First-principles data

cubic TiTcNiAl (F-43m, #216), on the lattice of TiTcPtAl | DFT (r2SCAN) | B0: 144 GPa
tetragonal Co2NiPd (P4/nmm, #129), on the lattice of Co2PtPd | DFT (PBEsol) | net magnetic moment μ: 1.15 Bohr magnetons per atom
triclinic C8H26Al2N4 (P-1, #2), at 1.5 GPa | revM06 | theoretical E_gap: 6.79 eV
cubic Ge7C (P-43m, #215), +1.6% biaxial strain in the (111) plane | CHGNet 0.3.0 (machine-learned potential) | mean atomic volume: 20.3 Å^3/atom
monoclinic GeSbS (C2/m, #12) | SCAN+rVV10 (remark: doubtful: it includes the strain energy of another functional's geometry) | E_form: -0.14 eV/atom
cubic TaCoNiAl (F-43m, #216) | EAM (force field) | B0: 132 GPa
tetragonal Cd3PtAu2 (P4/mmm, #123) | DFT (PBEsol) (remark: without LO-TO splitting) | top zone-centre optical mode: 160 cm⁻¹
chalcopyrite CdSnP2 (I-42d), -1.5% biaxial strain in the (001) plane | DFT (r2SCAN) | mean atomic volume: 25.2 Å^3/atom
C7H5NO5 (P-1) | r2SCANh | theoretical E_gap: 3.47 eV
hexagonal Hf4MgN2Te (P-6m2, #187) | SevenNet-0 (machine-learned potential) (remark: without LO-TO splitting) | top zone-centre optical mode: 413 cm⁻¹
tetragonal HfFeCoSi (P4_222, #93) | PET-OMat-S (machine-learned potential) | B0: 176 GPa
tetragonal Ba2AsH (P4/nmm, #129) | GW (G0W0@HSE06) | theoretical E_gap: 1.59 eV
tetragonal SrCaTe4 (P4/nbm, #125), +1.6% uniaxial strain along [110] | HSEsol | theoretical E_gap: 0.69 eV
tetragonal Co3Ni4 (I4/mmm, #139), at 6 GPa | PBEsol+DMFT | max. long-lived d moment (PM state): 0.960 Bohr magnetons | maximum instantaneous local moment of a d shell: 1.631 Bohr magnetons | quasiparticle mass enhancement: 2.198
CsCl-type cesium bromide | EV93 | conduction-band effective mass: 0.35 m0
RbBiS2 (R3m) | DFT (PBEsol) | arithmetic mean of the Voigt and Reuss shear moduli: 21.66 GPa | Young's modulus (Voigt–Reuss–Hill average): 55.18 GPa | single-crystal elastic constant C11: 69.75 GPa | single-crystal elastic constant C12: 27.27 GPa | single-crystal elastic constant C13: 24.54 GPa
orthorhombic Al6N3P2As (Pmm2, #25) | vdW-DF-C09 | average DOS within approximately ±0.4 eV of the Fermi level: 0.142 states/eV per atom
tetragonal CsRb2ReO4 (P-42_1m, #113) | B1WC (remark: doubtful: it includes the strain energy of another functional's geometry) | energy relative to the I-4 ordering: -2.254 meV atom⁻¹
tetragonal LaLu5Ru4Ni2 (I4/mmm, #139) | PET-OMat-S (machine-learned potential) | B0: 106 GPa
tetragonal Ca2AlBiO6 (I4/m, #87) | DFT (PBEsol) | mean atomic volume: 11.8 Å^3/atom
tetragonal Co4AgRu5 (P4/mmm, #123), +1% uniaxial strain along [100] | hybrid DFT (HSE06) | average DOS within approximately ±0.2 eV of the Fermi level: 0.420 states/eV per atom | degree of spin polarisation around EF: -11.12 % | largest atomic spin magnetic moment: 2.201 Bohr magnetons
trigonal VZrPt2S8 (P3m1, #156) | MVS | net magnetic moment μ: 0.09 Bohr magnetons per atom
tetragonal PtInGa (P4/nmm, #129) | r2SCAN-L | average DOS within approximately ±0.2 eV of the Fermi level: 0.404 states/eV per atom
AuZn5Ga4 (R-3m) | hybrid DFT (HSE06) (remark: doubtful: it includes the strain energy of another functional's geometry) | E_form: 0.00 eV/atom